| compound | space group | system | theory | remark | result |
|---|---|---|---|---|---|
| GaAs (F-43m) at 6.25% Al occupancy of the Ga site (1.4×10²¹ Al atoms per cm³) | - | periodically doped with neutral impurities, r2SCAN cell parameters from before doping, excluding SOC | DFT (r2SCAN) | not checked against measurements | host-band free-carrier count per dopant 0.00 |
| Cl dopant at the O site of amorphous Ga-Zn-O with cation ratio Ga:Zn = 5:1 | - | at an O site with original Ga–O bond lengths of 1.83, 1.84 and 1.92 Å | HISS | a learned potential made the glass; not checked against measurements; one site in one model; the ion has left its site, so it's more like an interstitial near a neutral vacancy | (+/−) transition level below the conduction band 0.09 eV |
| an isolated pair of neutral Sc and Zr atoms | - | lowest electronic state found, spin-unrestricted | scalar-relativistic r2SCAN | - | net number of unpaired electrons at 0.25 Å 1; net number of unpaired electrons at 0.3 Å 5; net number of unpaired electrons at 0.35 Å 3; net number of unpaired electrons at 0.4 Å 3; net number of unpaired electrons at 0.45 Å 3; net number of unpaired electrons at 0.5 Å 1 |
| layer of Ta adatoms on the Al-terminated (110) surface of Al3Ta | - | simulation cell of 1.4 nm² in the surface plane | rev-vdW-DF2 | lies above a mixture of thinner and denser layers in rev-vdW-DF2 | Δq_Bader per adsorbate (mean, negative for electron gain) at 15.8 nm⁻² -0.15 e |
| an isolated pair of neutral He and Mo atoms | - | lowest electronic state found, classical scattering by the repulsive part of the potential, by centre-of-mass energy | scalar-relativistic Hartree-Fock | not checked against measurements | transport cross section at 100 eV 1.65 Å²; transport cross section at 300 eV 0.820 Å²; transport cross section at 1000 eV 0.326 Å²; transport cross section at 3000 eV 0.113 Å² |
| bare W(110) versus amorphous Si3N4 with 4.3 NH2 and 4.3 NH per nm² | - | initial uptake of MoCl5 after the inhibitor butanoic acid (100 Pa; a layer with a one-molecule gap in each cell wherever it stays), precursor pressure of 10 Pa | transition-state theory on optB88-vdW//r2SCAN+rVV10 (no better than guessing on published processes) | r2SCAN+rVV10 missed its lab check on sticking probabilities; first steps on ideal surfaces, not a film's selectivity; one patch of a glass that a learned potential made; the slab has a lower form; this approach missed its lab check on selectivity; uptake on Si3N4 is rough; uptake on W(110) is rough | orders of magnitude by which uptake on W(110) is faster than on Si3N4 at 250 °C 8.9 |
| p(2×2) asymmetric-dimer reconstruction of clean Si(100) | - | surface Si atom (bonded to 3 Si, and to Al of the adsorbate; 0.3 Å below the adsorbate-free surface's top heavy atom) beside intact adsorbed Al(NMe2)3, adsorption density 0.85 nm⁻² | r2SCAN ΔSCF on r2SCAN+rVV10 geometries | its lab check passed, but had no case like this | Si 2p3/2 XPS binding energy referred to the vacuum level of the surface before adsorption and calibrated to a single measured peak 103.98 eV; ΔBE(Si 2p3/2) vs. the substrate peak -0.27 eV; ΔBE_initial(Si 2p3/2) vs. substrate peak -0.32 eV; final-state (screening) contribution to the Si 2p3/2 binding energy shift from the substrate line 0.05 eV |
| gas-phase dissociative ionization e⁻ + Si(nPr)(OMe)2 → Si(nPr)(OMe) + OCH3⁺ (rearranged) + 2 e⁻ | - | - | B2GP-PLYP-D3(BJ)//ωB97X-D3(BJ) | not checked against measurements | 0 K thermochemical threshold energy 10.59 eV |
| amorphous SiO2 with 4.1 OH per nm² | - | etch step (*O)3Si(OH) + HF(g) + NH3(g) → (*O)2SiF(OH) + *OH + NH3(g) (HF breaking the Si-O back bond, with NH3 as the proton's relay), at a site where one Si atom starts bonded to O at 1.60, O at 1.63, O at 1.64, O at 1.64 Å, 1.45 nm² cell | RPBE//r2SCAN+rVV10 | not checked against measurements; a better way to the gas may need less; one patch of a glass that a learned potential made; one site of one small amorphous model; the surface is metastable, as it has a lower form | desorption energy of the volatile product 0.37 eV |
| amorphous In-Ga-Zn oxide (In:Ga:Zn = 1:1:4) | - | O atom (bonded to 1 Ga and 2 Zn; 2.73 Å from the defect) at interstitial H (charge +1; as a hydroxyl; nearest metals Zn at 2.3 Å, Zn at 2.4 Å, Zn at 2.4 Å, Zn at 2.6 Å and Zn at 2.7 Å) | DFT (r2SCAN) | not checked against measurements; a learned potential made the glass; includes a lasting rearrangement of the glass; without the cell's charged background, about 0.2 eV higher per unit of positive charge; with the core hole its sign may differ | initial-state contribution to the O 1s binding energy shift from the average over O atoms in the defect-free film -0.07 eV; initial-state O 1s core-level binding energy shift relative to the same atom in the defect-free structure 0.07 eV |
| orthorhombic titanium disilicide | Fddd | glide by [010] on the (001) slip plane, interplanar spacing at the slip plane 2.13 Å, lattice parameters b < a < c | PBEsol on r2SCAN geometries | not checked against measurements | γ_usf with in-plane atomic positions held fixed and relaxation along the plane normal 2018 mJ/m² |
| single Al atom on freestanding graphene with a V3 defect | - | at its adsorption site | r2SCAN+rVV10 | this method missed its lab check | vertical distance from the sheet midplane 0.20 Å |